Simulation summary

## Ti$_{2}$BiSe in No. 14
r2SCAN results
Bader volume averaged over Ti sites: 12.2 Å^3
Bader volume averaged over Bi sites: 32.7 Å^3
Bader volume averaged over Se sites: 25.3 Å^3

## NbS$_{2}$ in No. 186
r2SCAN+rVV10 results
Bader volume averaged over Nb sites: 12.6 Å^3
Bader volume averaged over S sites: 23.2 Å^3

## Li$_{3}$Cr$_{3}$GeO$_{8}$ in No. 166
r2SCAN+U results
Bader volume averaged over Li sites: 3.0 Å^3
Bader volume averaged over Cr sites: 7.7 Å^3
Bader volume averaged over Ge sites: 5.9 Å^3
Bader volume averaged over O sites: 12.8 Å^3

## Hf$_{3}$IrSi$_{3}$ in No. 12
r2SCAN results
Bader volume averaged over Hf sites: 14.4 Å^3
Bader volume averaged over Ir sites: 21.5 Å^3
Bader volume averaged over Si sites: 17.1 Å^3

## Zr3WN6 in Cmc21
r2SCAN results
Bader volume averaged over Zr sites: 10.9 Å^3
Bader volume averaged over W sites: 11.8 Å^3
Bader volume averaged over N sites: 13.4 Å^3

## Cu$_{3}$Au$_{4}$Ga$_{2}$ in No. 12
r2SCAN results
Bader volume averaged over Cu sites: 11.6 Å^3
Bader volume averaged over Au sites: 18.8 Å^3
Bader volume averaged over Ga sites: 12.4 Å^3

## CuMnTaO$_{6}$ in No. 102
r2SCAN+U results
Bader volume averaged over Cu sites: 7.7 Å^3
Bader volume averaged over Mn sites: 6.6 Å^3
Bader volume averaged over Ta sites: 8.9 Å^3
Bader volume averaged over O sites: 11.5 Å^3

## Sc$_{3}$CrO$_{6}$ in No. 148
r2SCAN+U results
Bader volume averaged over Sc sites: 8.6 Å^3
Bader volume averaged over Cr sites: 7.7 Å^3
Bader volume averaged over O sites: 13.3 Å^3